| Formula | Symmetry | Functional | Result |
|---|---|---|---|
| Li2CePuCl8 | P2/m | HSE | largest magnitude of the magnetisation integrated over one Pu-centred atomic sphere 4.70 Bohr magnetons; largest magnitude of the magnetisation integrated over one Ce-centred atomic sphere 0.98 Bohr magnetons |
| LaCoZn$_2$Ga | P4/mmm, tetragonal | r²SCAN | magnitude of C$_Q$(Co) 15.8 MHz; position of the highest-frequency peak in the cobalt NQR spectrum 3.39 MHz; zinc electric field gradient (V$_{zz}$) -9.60 ×10²¹ V/m²; quadrupole asymmetry parameter for zinc 0.13; magnitude of C$_Q$(Zn) 28.3 MHz; position of the highest-frequency peak in the zinc NQR spectrum 8.46 MHz |
| MgIrB$_4$ | Pbam, orthorhombic | r²SCAN | ε″ (interband, 0.5 eV) 15; ε″ (interband, 0.75 eV) 8.2; ε″ (interband, 1 eV) 6.4; ε″ (interband, 1.25 eV) 6.6; ε″ (interband, 1.5 eV) 7.3; ε″ (interband, 2 eV) 9.7 |
| HfSnSe$_3$ | Pnma, orthorhombic | r²SCAN+rVV10 | Pugh ratio (K/G) 1.61; longitudinal sound velocity v$_L$ 2.81 km s⁻¹; shear wave velocity 1.64 km s⁻¹; average sound speed v$_{avg}$ 1.82 km s⁻¹; characteristic Debye temperature Θ 181 K; lower limit of lattice thermal conductivity 0.38 W/m-K |